Calculated properties

DFT (r2SCAN) gives 197Au Mössbauer spectroscopy of hexagonal Sr3AuIn3Ge2 (P-62m, hexagonal) a Mössbauer quadrupole splitting of gold of -0.23 mm/s, a main component V_zz of the EFG tensor at Au of -2.16 ×10²¹ V/m² and a gold electric field gradient (EFG) asymmetry parameter of 0.00.

DFT (r2SCAN) gives 193Ir Mössbauer spectroscopy of tetragonal Y4Mg3Ir (P4/mmm, tetragonal) a Mössbauer quadrupole splitting of iridium of -1.15 mm/s, a main component V_zz of the EFG tensor at Ir of -7.46 ×10²¹ V/m² and an iridium electric field gradient (EFG) asymmetry parameter of 0.00.

r²SCAN with HSE06 band edges gives a Nb-on-Ga antisite defect (NbGa) in tetragonal Sr2GaNbO6 (I4/m, tetragonal) (remark: further charges may be stable) a ZPL for capture of a valence-band hole (initial charge state +1) of 3.99 eV, a relaxation energy for hole capture in charge state +1 of 0.73 eV, an average vibrational quantum for hole capture by a center of charge +1 of 96 meV, a S (Huang–Rhys, lower bound) for h⁺ capture at q = +1 of 7.7, a classical NMP hole-capture barrier (initial charge state +1) of 3.60 eV and a PL peak position for radiative hole capture by the +1 charge state of 3.25 eV.

hybrid DFT (HSE06) gives a Cr-on-Ge substitution (CrGe) in rhombohedral germanium monotelluride a (0/-1) thermodynamic transition level above the valence band edge of 0.48 eV and a (0/-1) thermodynamic transition level below the conduction band edge of 0.24 eV.

DFT-PBEsol gives tetragonal lanthanum cobalt oxyphosphide (P4/nmm, tetragonal) a transport spin polarization P (majority minus minority) of -14 %.

r²SCAN+rVV10 predicts that a film of hexagonal Co (0001) on BP (111)B has a closest atomic contact across the interface of 1.96 Å and an interfacial dipole of 0.59 eV.

DFT (r2SCAN) predicts that hexagonal CoPd3 (P63/mmc, hexagonal) has a Pd quadrupolar coupling magnitude of 18.6 MHz and a Pd NQR frequency ν_NQR (highest line) of 5.10 MHz.

DFT (r2SCAN) gives hexagonal MgPdAu (P63/mmc, hexagonal) a main component V_zz of the EFG tensor at Au of 13.0 ×10²¹ V/m², a gold electric field gradient (EFG) asymmetry parameter of 0.00, an Au quadrupolar coupling magnitude of 173 MHz and an Au NQR frequency ν_NQR (highest line) of 86.3 MHz.

DFT (r2SCAN) predicts that Ca2MgBiN (P4/mmm) has a Fermi-level density of states g(E_F) in the presence of SOC of 0.015 per eV per atom.

DFT (r2SCAN) gives BaIr2In2 (I4/mmm) an Ir quadrupolar coupling magnitude of 108 MHz and an Ir NQR frequency ν_NQR (highest line) of 54.0 MHz.

DFT (r2SCAN) gives tetragonal Sc5Ni2Bi (I4/mcm, tetragonal) a Sc 3d electron count per atom (filled states) of 1.9, a barycentre of the filled part of the Sc 3d band referenced to the Fermi energy of -1.57 eV, a Ni 3d electron count per atom (filled states) of 8.8, a barycentre of the filled part of the Ni 3d band referenced to the Fermi energy of -2.12 eV, a Bi 6s electron count per atom (filled states) of 1.7 and a barycentre of the filled part of the Bi 6s band referenced to the Fermi energy of -11.62 eV.

r²SCAN+rVV10 gives triclinic C22H20Mn2N4O12P2 (P-1, triclinic) an antiferromagnetic transition temperature of 0.54 K.

DFT (r2SCAN) predicts that hexagonal Ti2MnCo3 (P63/mmc, hexagonal) has a spin-wave stiffness of 751 meV Å² and an exchange stiffness parameter of 16 pJ/m.

DFT (r2SCAN) predicts that La2PtSn2 (C2/m) has a main component V_zz of the EFG tensor at Pt of 14.0 ×10²¹ V/m² and a platinum electric field gradient (EFG) asymmetry parameter of 0.46.

DFT (r2SCAN) gives the Pd3P/InAlAs2 (001) metal-semiconductor junction a specific interfacial energy of 0.61 J/m2.

DFT (r2SCAN) predicts that the 193Ir Mössbauer spectrum of Co2Ni9Ir (P4/mmm) has a Mössbauer quadrupole splitting of iridium of -0.51 mm/s, a main component V_zz of the EFG tensor at Ir of -3.29 ×10²¹ V/m² and an iridium electric field gradient (EFG) asymmetry parameter of 0.00.